In4PBi3 (P-43m), at the lattice parameters of In4AsBi3 | PET-OMat-S (machine-learned potential) (remark: without LO-TO splitting) | highest zone-center phonon frequency: 236 cm⁻¹